Simulation summary

tetragonal RhAl₃ (P4/mmm), (110) surface, 6.1 Å film; PBE; electron work function 4.50 eV
cubic MnCo (Pm3̄m), (110) surface, 6.0 Å film; r²SCAN (remark: doubtful); electron work function 4.44 eV
monoclinic WMo₅ (P2/m), (100) surface, 5.4 Å film; PBEsol; electron work function 4.06 eV
tetragonal Ga₃NSb₂ (I4̄m2), (100) surface, 3.9 Å film; r²SCAN; electron work function 4.52 eV